Simulation summary

Calculations on Sn$_{3}$Te$_{2}$Se (space group P3m1, no. 156) with r2SCAN+rVV10 yield an enthalpy of formation of -0.33 eV/atom.